Simulation summary

At the DFT (r2SCAN) level, Rh substituting for Al at the Σ3 (111)[11̄0] symmetric tilt grain boundary in RhAl with the CsCl structure (substituting on the most compressed Al site, one antisite atom per 0.61 nm²) (remark: not checked against measurements) shows a segregation energy from a substitutional site in bulk RhAl (negative if bound) of -0.06 eV.